crystal	measured	method	remark	result
rhombohedral Sb (0001) deposited on tetragonal Cu2ZnSiTe4 (110)	-	r2SCAN+rVV10 with HSE06 band edges	this method failed a lab check: a barrier's change between two metals on one substrate	electron injection barrier 0.189 eV; hole injection barrier 0.690 eV
hexagonal NbSi2 (10-10) deposited on orthorhombic AgCuS (010)	-	r2SCAN+rVV10 with HSE06 band edges	this method failed a lab check: a barrier's change between two metals on one substrate	electron injection barrier 0.667 eV; hole injection barrier 0.462 eV
Ti3SiC2 on Si(110)	-	r2SCAN with HSE06 band edges	this method failed a lab check: a barrier's change between two nitrides or other such compounds on Si or Ge	electron injection barrier 0.442 eV; hole injection barrier 0.677 eV
hexagonal AlTi4N3 (0001) deposited on cubic GeTe (100)	-	r2SCAN+rVV10 with HSE06 band edges	this method failed a lab check: a barrier's change between two metals on one substrate	electron injection barrier 0.716 eV; hole injection barrier -0.435 eV
Fm-3m Co2FeAl(110) on F-43m GaAs(110)	-	r2SCAN+rVV10 with HSE06 band edges	this method failed a lab check: a barrier's change between two metals on one substrate	electron injection barrier 0.366 eV; hole injection barrier 0.940 eV
cubic Ag (111) deposited on tetragonal Ba2ZrS4 (001)	-	r2SCAN+rVV10 with HSE06 band edges	this method failed a lab check: a barrier's change between two metals on one substrate	electron injection barrier -0.607 eV; hole injection barrier 1.97 eV
tetragonal TiAl (101) deposited on trigonal Si3N4 (10-10)	-	r2SCAN+rVV10 with HSE06 band edges	this method failed a lab check: a barrier's change between two metals on one substrate	electron injection barrier 3.66 eV; hole injection barrier 2.48 eV
tetragonal TaMoN (001) deposited on tetragonal ZnGa2Te4 (001), fit 2	-	r2SCAN+rVV10 with HSE06 band edges	this method failed a lab check: a barrier's change between two metals on one substrate	electron injection barrier 0.627 eV; hole injection barrier 0.912 eV
I4/mmm La2BiO2(101) on R-3m RbLaO2(10-14)	-	r2SCAN+rVV10 with HSE06 band edges	this method failed a lab check: a barrier's change between two metals on one substrate	electron injection barrier 1.98 eV; hole injection barrier 2.76 eV
Pm-3m ZrRh3(100) on F-43m GaSb(100)	-	r2SCAN+rVV10 with HSE06 band edges	this method failed a lab check: a barrier's change between two metals on one substrate	electron injection barrier 0.521 eV; hole injection barrier 0.0938 eV
Zr on CdS(0001)	-	r2SCAN with HSE06 band edges	this method failed a lab check: a barrier's change between two contacts on one III–V crystal; this method failed a lab check: a barrier's change between two nitrides or other such compounds on Si or Ge	electron injection barrier -0.503 eV; hole injection barrier 2.67 eV
cubic LuRh2 (100) deposited on rhombohedral MgCN2 (01-12)	-	r2SCAN+rVV10 with HSE06 band edges	this method failed a lab check: a barrier's change between two metals on one substrate	electron injection barrier 2.44 eV; hole injection barrier 2.59 eV
scheelite-structured PbWO4 (101)–Pd (111) interface	-	r2SCAN+rVV10 with HSE06 band edges	-	electron injection barrier 2.44 eV
hexagonal Ti (10-10) deposited on orthorhombic CaB2O4 (001), fit 2	-	r2SCAN+rVV10 with HSE06 band edges	this method failed a lab check: a barrier's change between two metals on one substrate	electron injection barrier 2.50 eV; hole injection barrier 4.72 eV
tetragonal MnAl (101) deposited on tetragonal ZnCN2 (100)	-	r2SCAN+rVV10 with HSE06 band edges	this method failed a lab check: a barrier's change between two metals on one substrate	electron injection barrier 2.10 eV; hole injection barrier 2.82 eV
tetragonal Ti5Si4 (101) deposited on rhombohedral AlF3 (01-12)	-	r2SCAN+rVV10 with HSE06 band edges	this method failed a lab check: a barrier's change between two metals on one substrate	electron injection barrier 2.88 eV; hole injection barrier 7.87 eV
Pnma NiGe(001) on I-42m Ag2ZnSnS4(001)	-	r2SCAN+rVV10 with HSE06 band edges	this method failed a lab check: a barrier's change between two metals on one substrate	electron injection barrier 0.174 eV; hole injection barrier 1.15 eV
cubic Ir (111) deposited on rhombohedral GaBO3 (10-14)	-	r2SCAN+rVV10 with HSE06 band edges	this method failed a lab check: a barrier's change between two metals on one substrate	electron injection barrier 2.39 eV; hole injection barrier 3.92 eV
P63/mmc Zr(10-10) on P21 HfZrO4(001) [ferroelectric hafnia (100)]	-	r2SCAN+rVV10 with HSE06 band edges	this method failed a lab check: a barrier's change between two metals on one substrate	electron injection barrier 1.19 eV; hole injection barrier 4.53 eV
Fm-3m VN(100) on R-3m RbHoS2(10-14), fit 2	-	r2SCAN+rVV10 with HSE06 band edges	this method failed a lab check: a barrier's change between two metals on one substrate; 4f levels left out	electron injection barrier 0.987 eV; hole injection barrier 2.17 eV
tetragonal TaAs (103) deposited on monoclinic Cu2SiSe3 (010)	-	r2SCAN+rVV10 with HSE06 band edges	this method failed a lab check: a barrier's change between two metals on one substrate	electron injection barrier 0.813 eV; hole injection barrier 0.601 eV
TiS3 monolayer/Co (0001) interface	-	r2SCAN+rVV10 with HSE06 band edges	the sheet didn't stay whole; this method failed a lab check: a barrier's change between two contacts, against spectra	electron injection barrier 0.143 eV; hole injection barrier 0.972 eV
hexagonal NbSe2 (0001) deposited on monoclinic Ba2TiO4 (010)	-	r2SCAN+rVV10 with HSE06 band edges	this method failed a lab check: a barrier's change between two metals on one substrate	electron injection barrier 5.05 eV; hole injection barrier 0.712 eV
TiSi2 (111) (Fddd) deposited on cubic GaAs (110)	TiSi2 on GaAs: Schottky barrier for electrons = 0.76 eV (after RTA, ideality factor 1.09)	r2SCAN+rVV10 with HSE06 band edges	this method failed a lab check: a barrier's change between two metals on one substrate	electron injection barrier 0.586 eV; hole injection barrier 0.719 eV
cubic Pt (110) deposited on tetragonal Bi2O2Se (103)	-	r2SCAN+rVV10 with HSE06 band edges	this method failed a lab check: a barrier's change between two metals on one substrate	electron injection barrier 0.0122 eV; hole injection barrier 0.936 eV
tetragonal Fe2B (001) deposited on monoclinic HfZrO4 (001) [ferroelectric hafnia (100)]	-	r2SCAN+rVV10 with HSE06 band edges	this method failed a lab check: a barrier's change between two metals on one substrate	electron injection barrier 1.97 eV; hole injection barrier 3.75 eV
hexagonal Hf (0001) deposited on rhombohedral Al2O3 (0001)	-	r2SCAN+rVV10 with HSE06 band edges	this method failed a lab check: a barrier's change between two metals on one substrate	electron injection barrier 3.77 eV; hole injection barrier 4.43 eV
tetragonal Hf5Te4 (110) deposited on orthorhombic Ca2Ge (001)	-	r2SCAN+rVV10 with HSE06 band edges	this method failed a lab check: a barrier's change between two metals on one substrate	electron injection barrier 0.691 eV; hole injection barrier 0.00335 eV
Re on InAlAs2(001)	-	r2SCAN with HSE06 band edges	this method failed a lab check: a barrier's change between two contacts on one III–V crystal; this method failed a lab check: a barrier's change between two nitrides or other such compounds on Si or Ge	electron injection barrier 0.587 eV; hole injection barrier 0.773 eV
cubic SrPd2 (100) deposited on hexagonal YCuO2 (10-10)	-	r2SCAN+rVV10 with HSE06 band edges	this method failed a lab check: a barrier's change between two metals on one substrate	electron injection barrier 1.94 eV; hole injection barrier 1.99 eV
hexagonal Tm (10-10) deposited on cubic GaAs (110)	Tm on GaAs: Schottky barrier for electrons = 0.72 eV (film, 1e+16 carriers per cm³, MOCVD-grown GaAs, metal deposited in UHV, I-V)	r2SCAN+rVV10 with HSE06 band edges	this method failed a lab check: a barrier's change between two metals on one substrate; 4f levels left out	electron injection barrier 0.706 eV; hole injection barrier 0.600 eV
orthorhombic MoGe2 (001) deposited on tetragonal InGaSb2 (100) [zincblende (110)]	-	r2SCAN+rVV10 with HSE06 band edges	this method failed a lab check: a barrier's change between two metals on one substrate	electron injection barrier -0.0847 eV; hole injection barrier 0.197 eV